According to r²SCAN + SOC, electrons in Ba2ZnWO6 (space group Fm-3m) has a Seebeck coefficient at 300 K and a carrier concentration of 1e+18 cm⁻³ of -667 μV/K, a Seebeck coefficient at 300 K and a carrier concentration of 1e+19 cm⁻³ of -469 μV/K, a Seebeck coefficient at 300 K and a carrier concentration of 1e+20 cm⁻³ of -275 μV/K and a Seebeck coefficient at 300 K and a carrier concentration of 1e+21 cm⁻³ of -107 μV/K.

At the r²SCAN + SOC level, electrons in La2Bi2Ti3O12 (space group I4/mmm) shows a Seebeck coefficient at 300 K and a carrier concentration of 1e+18 cm⁻³ of -463 μV/K, a Seebeck coefficient at 300 K and a carrier concentration of 1e+19 cm⁻³ of -265 μV/K, a Seebeck coefficient at 300 K and a carrier concentration of 1e+20 cm⁻³ of -96 μV/K and a Seebeck coefficient at 300 K and a carrier concentration of 1e+21 cm⁻³ of -44 μV/K.

At the HSE06 + SOC level, holes in Tl2GeS3 (space group P-1) shows a Seebeck coefficient at 300 K and a carrier concentration of 1e+18 cm⁻³ of 548 μV/K, a Seebeck coefficient at 300 K and a carrier concentration of 1e+19 cm⁻³ of 353 μV/K, a Seebeck coefficient at 300 K and a carrier concentration of 1e+20 cm⁻³ of 175 μV/K and a Seebeck coefficient at 300 K and a carrier concentration of 1e+21 cm⁻³ of 52 μV/K.

According to r²SCAN + SOC, holes in GeSi2As3 (space group #12) (remark: The undoped crystal's own electrons and holes change the coefficient by 10 μV/K or more up to 10¹⁸ per cm³ at 900 K, and the second set's often at heavier doping and lower temperature too. Those values hang on the gap, and on giving electrons and holes the same relaxation time. r2SCAN usually makes a gap too narrow. HSE06 gives these bands a gap of 1.24 eV) has a Seebeck coefficient at 300 K and a carrier concentration of 1e+18 cm⁻³ of 530 μV/K, a Seebeck coefficient at 300 K and a carrier concentration of 1e+19 cm⁻³ of 333 μV/K, a Seebeck coefficient at 300 K and a carrier concentration of 1e+20 cm⁻³ of 140 μV/K and a Seebeck coefficient at 300 K and a carrier concentration of 1e+21 cm⁻³ of 17 μV/K.